First-principles data

r2SCAN predicts that CsRh2As2 (I4/mmm) has an interband ε2 at 3 eV of 8.5 and an interband ε2 at 5 eV of 4.3.
r2SCAN predicts that V2GaN (P63/mmc) has an interband ε2 at 3 eV of 16 and an interband ε2 at 5 eV of 13.
r2SCAN gives ZrTl (P4/mmm) an interband ε2 at 3 eV of 17 and an interband ε2 at 5 eV of 13.
r2SCAN gives MgMnGa2 (P4/mmm) an interband ε2 at 0.5 eV of 60, an interband ε2 at 0.75 eV of 46, an interband ε2 at 1 eV of 51, an interband ε2 at 1.25 eV of 34, an interband ε2 at 1.5 eV of 35 and an interband ε2 at 2 eV of 28.